Computed values

wurtzite-structure AlN containing 4.17 at.% lithium and 4.17 at.% phosphorus relative to total cations (cell relaxed to zero stress, single Al₄₄Li₂P₂N₄₈ SQS, all units switched together via the layered hexagonal phase) was studied in DFT-r2SCAN (remark: not checked against measurements), where its switching barrier equals 234.1 meV per formula unit, its energy of the reversed state relative to the start, with the dopants left in place equals 3.9 meV per formula unit and its spontaneous polarization (half the charge switched along c) equals 135.7 μC/cm².

Within HSE06-D3(BJ)//r2SCAN+rVV10 with a ωB97M-V cluster correction, the reaction O-H* + TiCl4 → O-TiCl3* + HCl (first ligand exchange) on Si₀.₅Ge₀.₅(100), with OH on each dimer's Si and H on its Ge, on alternate sides of the row (in-plane supercell area 1.22 nm²) (remark: r2SCAN+rVV10 missed its lab check on barriers; one random arrangement of the alloy) is found to have an activation barrier (from the adsorbed state) of 0.71 eV, a transition-state energy (relative to the separated reactants) of -0.31 eV, a reverse barrier (from the adsorbed products) of 0.58 eV and an overall barrier (largest rise from any state to a later one, desorption included) of 0.71 eV.

Zn substituting for Cu at the Σ5 (310)[001] symmetric tilt grain boundary in fcc Cu (one Zn atom per 0.20 nm² of boundary, pulled along its normal at 0 K with the lateral lattice held, 40-site bicrystal 3.6 Å across at its narrowest with boundaries 12 Å apart) was studied in RPBE (remark: not checked against measurements; usually a few % past an instability), where its ideal tensile strength (the highest normal stress) equals 12.9 GPa.

The etch step HCl(g) → Cl (on 1 Zr) + H (on 1 O), with the surface's Zr-F, Zr-F and Zr-F formed, and F-Zr, Zr-F and Zr-F parted (HCl splitting its H-Cl bond, starting over Zr and O) on ZrO₂(1̄11) (monoclinic), fluorinated, 18.0 F per nm² (A_cell = 1.33 nm²) was studied in r2SCAN+rVV10 (remark: the saddle covers only a later part of the step; the surface is metastable, as it has a lower form; charges from the smooth valence density), where its total Bader charge of the atoms that came from the gas (at the transition state) equals 0.02 e.

Within RPBE on rescaled r2SCAN geometries, (0001) cleavage through a layer of substitutional Mo on Ru sites in hexagonal Ru (ruthenium) (P6₃/mmc) (1 Mo per 4 primitive in-plane unit cells (planar density 3.95 × 10¹⁴ cm⁻²), electrically neutral cell, fracture plane between layers initially 2.13 Å apart) (remark: not checked against measurements) is found to have a relaxed work of separation (both faces together) of 4.92 J/m².

the reaction Mo(NH2)(PF3)2* → Mo(NH)(PF3)2* + H* on Mo/N-terminated β-Mo2N(001) was studied in harmonic transition-state theory on RPBE//rev-vdW-DF2, where its log10 of the forward rate constant in s⁻¹ (200 °C) equals 1.4, its log10 of the forward rate constant in s⁻¹ (300 °C) equals 3.6, its log10 of the forward rate constant in s⁻¹ (400 °C) equals 5.2 and its log10 of the backward rate constant in s⁻¹ (300 °C, per site at unit coverages) equals 1.2.

the reaction Ti(N(CH3)2)3(Cp)* + H* → Ti(N(CH3)2)2(Cp)* + HN(CH3)2* on Si-terminated TiSi(210) (axes b < c < a) was studied in harmonic transition-state theory on rev-vdW-DF2 (remark: this method missed its lab check on barriers; only an estimate, as no saddle converged; further bonds break past the saddle), where its log10 of the forward rate constant in s⁻¹ (200 °C, per site at unit coverages) equals 0.3, its log10 of the forward rate constant in s⁻¹ (300 °C, per site at unit coverages) equals 2.5, its log10 of the forward rate constant in s⁻¹ (400 °C, per site at unit coverages) equals 4.0 and its log10 of the backward rate constant in s⁻¹ (300 °C, per site at unit coverages) equals -9.4.

Within transition-state theory with Eckart tunneling on ωB97M-V//ωB97X-D3(BJ), the protonolysis channel of the gas-phase Co(CH₂CHCH₂)(CO)₃ + (CH₃)₂NNH₂ reaction leading to Co(CH₃N(CH₃)NH)(CO)₃ + CH₃CHCH₂ (remark: this method missed its lab check on rates) is found to have a log10 of the rate constant in cm³ molecule⁻¹ s⁻¹ (100 °C, high-pressure limit) of -29.2, a log10 of the rate constant in cm³ molecule⁻¹ s⁻¹ (200 °C, high-pressure limit) of -26.5, a log10 of the rate constant in cm³ molecule⁻¹ s⁻¹ (300 °C, high-pressure limit) of -24.7 and a log10 of the rate constant in cm³ molecule⁻¹ s⁻¹ (400 °C, high-pressure limit) of -23.3.

the gas-phase protolysis WCl5I + HI → WCl4I2 + HCl was studied in ωB97M-V//ωB97X-D3(BJ), where its Eckart tunneling factor at the highest transition state (100 °C) equals 1.4, its Eckart tunneling factor at the highest transition state (200 °C) equals 1.2, its Eckart tunneling factor at the highest transition state (300 °C) equals 1.1 and its Eckart tunneling factor at the highest transition state (400 °C) equals 1.1.

An O atom (bonded to 1 In, 1 Ga and 1 Zn at 1.80 to 2.07 Å) in amorphous indium gallium zinc oxide with an atomic ratio of In:Ga:Zn = 5:1:6 (melt-quench model no. 7, without defects) was studied in HSE06 on r2SCAN geometries (remark: such values missed their lab check; a learned potential made the glass), where its quadrupole coupling C_Q of ¹⁷O equals 5.17 MHz.

Within ωB97M-V/SMD//B3LYP-D4 with 12 explicit outer waters, the aqueous equilibrium [Ga(NO3)2(H2O)4]⁺ + NO3⁻ ⇌ [Ga(NO3)3(H2O)3] + H2O (ligand, in any protonation state: nitrate) (remark: this method missed its lab check; the method's mean absolute error on like measurements is 2.5 log units) is found to have a log10 of the binding constant at 25 °C of -5.4 and a standard Gibbs energy of reaction at 25 °C of 30.9 kJ/mol.

Adsorbed atomic O on the (110) surface of RuAl (Pm-3m) (unreconstructed, with the step along [1-11], on the vicinal (5 4 -1) surface with terraces 10.9 Å wide, one O per 10.3 Å of step) was studied in r2SCAN+rVV10 on rescaled PBEsol geometries (remark: this method missed its lab check; run without spin, though a magnetic state may lie lower), where its binding energy to the step (from its best terrace site to its best step site, positive if it gathers at steps) equals 0.06 eV, its change in the step energy per length (on moving the O from the terrace to the step) equals -5 meV/Å, its log10 of the ratio of its best step site's occupancy to its best terrace site's (dilute Boltzmann estimate at 25 °C) equals 0.9, its log10 of the ratio of its best step site's occupancy to its best terrace site's (dilute Boltzmann estimate at 200 °C) equals 0.6 and its log10 of the ratio of its best step site's occupancy to its best terrace site's (dilute Boltzmann estimate at 400 °C) equals 0.4.

Within DFT-HSE06, a silicon dangling bond with one oxygen and two silicon neighbors close to the interface of a HfO₂/SiO₂ bilayer on Si(001) (model 2) (0.5 Å into the Si from interface 4, the lower (001) face of Si against SiO2, total charge -1, reaction: Si-H → H in one of that atom's back bonds) (remark: one path at one site in one model; a carrier stays in the bands, so the reacting atoms have another charge; this method missed its lab check) is found to have a forward barrier of 2.05 eV, a reverse barrier of 0.13 eV and a reaction energy (final less initial state) of 1.92 eV.

The ligand transfer F* + CCl4 → Cl* + CFCl3, which hands Cl to a top Hf atom (originally bonded to 5 F and 3 O) on fluorine-terminated m-HfO₂(1̄11) with a F surface density of 18.3 nm⁻² (1.31 nm² slab cell) was studied in rev-vdW-DF2//r2SCAN+rVV10 (remark: r2SCAN+rVV10 missed its lab check on barriers; a lower path may exist; other bonds change too; the product has a lower form; the starting site has a lower form; the surface is metastable, as it has a lower form), where its overall barrier (largest rise from any state to a later one, desorption included) equals 1.44 eV.

the aqueous conversion of [Zn(NO3)3(H2O)3]⁻ (octahedral, singlet, ligand bound by 3 O) to [Zn(NO3)3(H2O)]⁻ (octahedral, singlet, ligand bound by 5 O) (balanced by liquid water; ligand, in any protonation state: nitrate) was studied in LC-ωPBE-D3(BJ)/SMD//B3LYP-D4 with no outer waters (remark: not checked against measurements), where its standard Gibbs energy change at 25 °C equals -14.0 kJ/mol.

A complex of a magnesium-on-indium substitution and a phosphorus-on-indium antisite in cubic indium phosphide (F4̄3m) (charge-state-specific ground-state geometry) was studied in DFT-r2SCAN, where its lowest principal value of the elastic dipole (positive if it expands the crystal) (charge +1, Fermi level at the valence band top) equals -8.1 eV, its middle principal value of the elastic dipole (positive if it expands the crystal) (charge +1, Fermi level at the valence band top) equals -7.7 eV and its highest principal value of the elastic dipole (positive if it expands the crystal) (charge +1, Fermi level at the valence band top) equals -6.9 eV.

a single zirconium atom on the TiN(111) surface capped by a full NH monolayer at the lattice sites of the next nitrogen layer was studied in r2SCAN+rVV10 (remark: this method missed its lab check on metal adatoms; the adatom is metastable, as it's lower once it enters or rearranges the surface; it has partly or wholly broken a bond of the surface; an idealized termination), where its adsorption energy from the free atom (negative if bound) equals -6.703 eV.

A Ga atom (bonded to 4 O; 3.68 Å from the defect) at an O vacancy holding one H (charge -1; as H on metal; the missing O was bonded to 2 Ga and 1 Zn; nearest metals Ga at 1.2 Å, Ga at 1.7 Å, Zn at 2.7 Å, Ga at 3.5 Å and Zn at 3.6 Å) in amorphous gallium-zinc oxide (1:1 Ga:Zn) was studied in DFT-r2SCAN (remark: such values missed their lab check; a learned potential made the glass; metals trap two of the electrons), where its quadrupole coupling C_Q of ⁷¹Ga equals 10.9 MHz and its field-gradient asymmetry η equals 0.63.

One impact of a neutral 35 eV Ar atom on dimerized Si(100) (2×1) with a single F chemisorbed on every dimer atom (normal-incidence trajectory aimed 0.1 Å off the highest atom (F), 0.11 Å from F at height 1.5 Å above the top and 0.60 Å from top-level Si, slab at 0 K) was studied in RPBE on r2SCAN geometries (remark: not checked against measurements; a longer run might end differently; one trajectory, not a mean), where its lasting energy change (of the relaxed slab and whatever left it, at rest, over the untouched slab and the free projectile) equals 3.18 eV.

Within B2GP-PLYP-D3(BJ)//ωB97X-D3(BJ), the gas-phase dissociative electron attachment e⁻ + Ti(OMe)4(OMe2) → Ti(OMe)4⁻ + Me2O (remark: not checked against measurements) is found to have a thermochemical threshold energy at 0 K of 0.24 eV.

An O atom (neighbours Zn at 1.89 Å (which has 4 O), Zn at 1.94 Å (4 O), In at 2.19 Å (6 O), In at 2.21 Å (5 O)) in InGaZnO₄ (amorphous, low density, 5.53 g/cm³) (pristine, quenched model 5, 1 eV broadening, energies calibrated against the measured ZnO peak) was studied in r2SCAN with a full core hole (remark: not checked against measurements; a learned potential made the glass), where its peak cross-section of the O K-edge absorption (1st of 3 peaks) equals 0.81 Mb, its peak cross-section of the O K-edge absorption (2nd of 3 peaks) equals 0.90 Mb and its peak cross-section of the O K-edge absorption (3rd of 3 peaks) equals 0.67 Mb.

Within ωB97X-D3(BJ), gas-phase silyl group transfer between HfI₄ and SiH₂Cl₂ producing Hf(SiHCl₂)I₃ and HI is found to have a Hf-I distance (reacting bond in the first reactant) of 2.64 Å, a Hf-I Mayer bond order (reacting bond in the first reactant) of 1.26, a Hirshfeld charge on the Hf in the first reactant of 0.39 e, a H-Si distance (reacting bond in the second reactant) of 1.47 Å and a H-Si Mayer bond order (reacting bond in the second reactant) of 0.94.

The band of the Si-N stretch of NH2 bonded to Si (mixed with the motion of the slab's own bonds; 7 modes per cell) at the reacting site before the step N-H* + HfI4 → N-HfI3* + HI on β-Si₃N₄(0001) with surface densities of 6.0 nm⁻² for NH₂ and 6.0 nm⁻² for NH (1.5 nm² per periodic cell) was studied in rev-vdW-DF2, where its mean length of the stretching bonds equals 1.741 Å.

Within DFT-r2SCAN, a Zn atom (bonded to 4 O; 2.42 Å from the defect) at an O vacancy with one H 2.7 Å away (charge -1; as H on metal; the missing O was bonded to 4 In; the metals nearest to the vacant site are In at 1.9 Å, In at 2.3 Å, In at 2.6 Å, In at 2.7 Å and In at 2.8 Å) in amorphous indium gallium zinc oxide with an atomic ratio of In:Ga:Zn = 3:1:1 (remark: not checked against measurements; a learned potential made the glass; it may ionize in a larger cell; metals trap two of the electrons, and in HSE06 such forms are almost never as stable as charge +1; without the cell's charged background, about 0.2 eV higher per unit of positive charge; with the core hole its sign may differ) is found to have an initial-state Zn 1s binding-energy shift (relative to its element's mean in the defect-free film) of -0.36 eV and an initial-state Zn 1s binding-energy shift (relative to the same atom without the defect) of -0.28 eV.